At the r²SCAN level, Sc4ZrAg (P4/mmm) shows an E_f of -0.1 eV per atom.
According to r²SCAN, Ir4CuAlGa2 (Amm2) has an E_f of -0.5 eV per atom.
According to PET-MAD-S 1.6 (machine-learned potential), Sn4Hg2Se2STe3 (Pm) has an E_f of -0.3 eV per atom.
According to HSE, HfAuZn4 (P6/mmm) (remark: doubtful: it includes the strain energy of another functional's geometry) has an E_f of -0.2 eV per atom.
According to HSE, Li4Ge2S5O (Cm) has an E_f of -1.1 eV per atom.
According to TM, ZrGa2Al3 (C2/c) (remark: doubtful: it includes the strain energy of another functional's geometry) has an E_f of -0.3 eV per atom.
According to PET-OMAD-S (machine-learned potential), Hf5MoRu4 (P4/mmm) has an E_f of -0.6 eV per atom.
According to AM05, La6Pt4NiAuIn6 (P-62m) (remark: doubtful: it includes the strain energy of another functional's geometry) has an E_f of -0.8 eV per atom.
According to GGA-PBEsol, V4Ru4Ni5 (I4/m) has an E_f of -0.1 eV per atom.
At the DFT-LDA level, PtNi3Cu2Al4 (P3m1) (remark: doubtful: it includes the strain energy of another functional's geometry) shows an E_f of -0.4 eV per atom.
At the DFT-LDA level, Ag2HgGeTeS3 (P1) (remark: doubtful: it includes the strain energy of another functional's geometry) shows an E_f of -0.2 eV per atom.
At the r²SCAN level, GaAl2B2As5 (R3m) shows an E_f of -0.2 eV per atom.
At the GGA-PBEsol level, CdHg6SeS6 (Imm2) shows an E_f of -0.3 eV per atom.
According to DFT-LDA, MgAg2SnTe2Se2 (Fmm2) (remark: doubtful: it includes the strain energy of another functional's geometry) has an E_f of -0.3 eV per atom.
According to r²SCAN, Y2Au2Zn3 (C2/m) has an E_f of -0.6 eV per atom.
According to r²SCAN, SrAgIn (P-62m) has an E_f of -0.4 eV per atom.
At the GGA-PBEsol level, V3Mo5N8 (P-6m2) shows an E_f of -0.8 eV per atom.
At the GGA-PBEsol level, Y3Rh2Au3 (P-62m) shows an E_f of -0.8 eV per atom.
At the DFT-LDA level, Ni2InGa2 (P-3m1) (remark: doubtful: it includes the strain energy of another functional's geometry) shows an E_f of -0.3 eV per atom.
According to HSE, CuCd2GaTe2S2 (C2) has an E_f of -0.6 eV per atom.
At the GGA-PBEsol level, Pd4Cd4Ag (Imm2) shows an E_f of -0.3 eV per atom.
According to GGA-PBEsol, NbW6CN6 (P3m1) has an E_f of -0.5 eV per atom.
According to r2SCAN+SOC, ordered ZrSe0.5S0.5 (Pc) has an E_f of -1.7 eV per atom.
According to vdW-DF2, a 2D form of Nb3WSe8 (Cm) (1 layer thick) (remark: doubtful: it includes the strain energy of another functional's geometry) has an E_f of -0.5 eV per atom.